Calculated properties

Formula & Symmetry & Functional & Remark & Computed energy gap, corrected for any spin-orbit coupling, minus the depth of the self-trapped hole (STH) state measured from the VBM [eV] \\
\hline
orthorhombic perovskite scandium orthoaluminate & - & derived from HSE06, and from the study of self-trapping (r²SCAN, with the carrier's self-interaction removed), with any spin-orbit correction & - & 4.80 \\
monoclinic NdBi$_2$TiNbO$_9$ & P2$_1$ & derived from HSE06, and from the study of self-trapping (r²SCAN, with the carrier's self-interaction removed), with any spin-orbit correction & 4f levels left out & 2.66 \\
monoclinic Ti$_3$SnO$_7$ & P2$_1$ & derived from HSE06, and from the study of self-trapping (r²SCAN, with the carrier's self-interaction removed), with any spin-orbit correction & - & 1.03 \\
trigonal barium zinc oxide (BaZnO$_2$) & P3$_1$21 & derived from HSE06, and from the study of self-trapping (r²SCAN+rVV10, with the carrier's self-interaction removed), with any spin-orbit correction & - & 3.19 \\
BaIBr & Pnma & derived from HSE06, and from the study of self-trapping (r²SCAN+rVV10, with the carrier's self-interaction removed), with any spin-orbit correction & - & 2.72 \\
monoclinic Bi$_2$Te$_2$O$_7$ & C2/m & derived from HSE06, and from the study of self-trapping (r²SCAN, with the carrier's self-interaction removed), with any spin-orbit correction & - & 1.89 \\
orthorhombic CsYCdSe$_3$ & Cmcm & derived from HSE06, and from the study of self-trapping (r²SCAN, with the carrier's self-interaction removed), with any spin-orbit correction & - & 1.80 \\
monoclinic tricalcium tellurate (Ca$_3$TeO$_6$) & P2$_1$/c & derived from HSE06, and from the study of self-trapping (r²SCAN, with the carrier's self-interaction removed), with any spin-orbit correction & - & 3.62 \\
cubic Ca$_3$Bi$_2$Ge$_3$O$_{12}$ & Ia$\bar{3}$d & derived from HSE06, and from the study of self-trapping (r²SCAN, with the carrier's self-interaction removed), with any spin-orbit correction & - & 2.29 \\
cubic Sc$_3$Al$_5$O$_{12}$ & Ia$\bar{3}$d & derived from HSE06, and from the study of self-trapping (r²SCAN, with the carrier's self-interaction removed), with any spin-orbit correction & - & 3.38 \\
tetragonal LiCuAl$_2$O$_4$ & I$\bar{4}$ & derived from HSE06, and from the study of self-trapping (r²SCAN, with the carrier's self-interaction removed), with any spin-orbit correction & - & 1.31 \\
triclinic BC$_{18}$O$_2$F$_{15}$ & P$\bar{1}$ & derived from HSE06, and from the study of self-trapping (r²SCAN+rVV10, with the carrier's self-interaction removed), with any spin-orbit correction & - & 4.24 \\
tetragonal Cs$_2$CaH$_4$ & I4/mmm & derived from HSE06, and from the study of self-trapping (r²SCAN, with the carrier's self-interaction removed), with any spin-orbit correction & - & 0.67 \\
triclinic AgC$_6$N$_5$H$_4$ & P$\bar{1}$ & derived from HSE06, and from the study of self-trapping (r²SCAN+rVV10, with the carrier's self-interaction removed), with any spin-orbit correction & - & 2.80 \\
Cs2LiSbCl6 & Fm-3m & derived from HSE06, and from the study of self-trapping (r²SCAN+rVV10, with the carrier's self-interaction removed), with any spin-orbit correction & - & 1.64 \\
orthorhombic ZnAlON & Pca2$_1$ & derived from HSE06, and from the study of self-trapping (r²SCAN, with the carrier's self-interaction removed), with any spin-orbit correction & - & 2.85 \\
tetragonal HgAl$_2$S$_4$ & I$\bar{4}$ & derived from HSE06, and from the study of self-trapping (r²SCAN, with the carrier's self-interaction removed), with any spin-orbit correction & - & 1.82 \\
cubic LiTCB (LiBC$_4$N$_4$) & P$\bar{4}$3m & derived from HSE06, and from the study of self-trapping (r²SCAN+rVV10, with the carrier's self-interaction removed), with any spin-orbit correction & - & 6.80 \\
orthorhombic Ga$_2$GeO$_5$ & Pnma & derived from HSE06, and from the study of self-trapping (r²SCAN, with the carrier's self-interaction removed), with any spin-orbit correction & - & 1.79 \\
triclinic In$_2$SiS$_3$ & P$\bar{1}$ & derived from HSE06, and from the study of self-trapping (r²SCAN+rVV10, with the carrier's self-interaction removed), with any spin-orbit correction & - & 1.13 \\
cubic Sn$_6$SiO$_8$ & F$\bar{4}$3m & derived from HSE06, and from the study of self-trapping (r²SCAN, with the carrier's self-interaction removed), with any spin-orbit correction & - & 1.69 \\